Task: estimate the PBEsol result for a Co-on-Pt substitution in orthorhombic SrPdPtAs₂ (Cmme, #67) (substituted fraction x = 1/6).
Answer: substitution energy E_sub 0.43 eV

Q: What does PBE give for a Tl-on-In substitution in hexagonal InAl₃C₃ (P6̄m2, #187) (substituted fraction x = 1/4)?
A: The substitution energy E_sub is 0.52 eV.

Q: What does PET-MAD-S 1.6 (machine-learned potential) give for a Ga-on-Sn substitution in monoclinic SnPtS₂Se₂ (Pm, #6) (substituted fraction x = 1/4) (remark: doubtful: it includes the strain energy of another functional's geometry)?
A: The substitution energy E_sub is 0.18 eV.

Task: estimate the PBEsol result for a W-on-Ta substitution (site 1 of 2) in monoclinic YScTa₂O₈ (P2, #3) (substituted fraction x = 1/4) (remark: doubtful).
Answer: substitution energy E_sub 3.67 eV

Q: What does PET-OMat-S+D3(BJ) (machine-learned potential) give for a Te-on-Se substitution (next to 3 Hf) in monoclinic Hf₂ZrSe₆ (C2/m, #12) (substituted fraction x = 1/36)?
A: The substitution energy E_sub is 0.83 eV.

Q: What does PBEsol give for Ca substituting for Ag in CsRbAgInBr6 (F-43m) (1 in 4)?
A: The substitution energy E_sub is -4.22 eV.

Task: estimate the PET-MAD-S 1.6 (machine-learned potential) result for a Se-on-Sb substitution (next to 2 Ga and 2 In) in monoclinic In₂GaSb₃ (Cm, #8) (substituted fraction x = 1/15).
Answer: substitution energy E_sub -0.29 eV

Task: estimate the PBEsol result for a Pb-on-Al substitution in vanadium aluminium carbide MAX phase (P6₃/mmc, #194) (substituted fraction x = 1/8) (remark: doubtful: it includes the strain energy of another functional's geometry).
Answer: substitution energy E_sub 1.65 eV

Task: estimate the LDA result for a Zn-on-Al substitution (site 1 of 3) in hexagonal MoAl₅ (P6₃22, #182) (substituted fraction x = 1/30) (remark: doubtful: it includes the strain energy of another functional's geometry).
Answer: substitution energy E_sub 0.30 eV

Task: estimate the PBE result for a La-on-Ba substitution in tetragonal Ba₂SrZr₃O₉ (P4/mmm, #123) (substituted fraction x = 1/4) (remark: doubtful).
Answer: substitution energy E_sub 0.87 eV

Task: estimate the SevenNet-l3i5 (machine-learned potential) result for a Pt-on-Ru substitution in rhombohedral IrRu (R3̄m, #166) (substituted fraction x = 1/16).
Answer: substitution energy E_sub -0.16 eV

Task: estimate the PET-MAD-S 1.6 (machine-learned potential) result for a Si-on-Ge substitution in rhombohedral Li₄Ag₂ZnGe (R3m, #160) (substituted fraction x = 1/4).
Answer: substitution energy E_sub 0.25 eV